1. Th3Mn4YN8 (P4/mmm, no. 123): r2SCAN meta-GGA largest atomic moment 2.60 μB, magnetisation 0.00 T, size of the spin polarisation at Fermi level 0.0 %, lead of parallel spins over the best other order -214 meV per magnetic atom
2. CdMn4Li2P4 (P222, no. 16): r2SCAN meta-GGA largest atomic moment 3.92 μB, magnetisation 0.00 T
3. Mn4H7 (P-43m, no. 215): r2SCAN meta-GGA largest atomic moment 2.81 μB, magnetisation 2.03 T, size of the spin polarisation at Fermi level 65 %, lead of parallel spins over the best other order 75 meV per magnetic atom
4. BeCoMo (Cmcm, no. 63): r2SCAN meta-GGA largest atomic moment 1.62 μB, magnetisation 0.64 T, size of the spin polarisation at Fermi level 39 %, lead of parallel spins over the best other order 59.8 meV per magnetic atom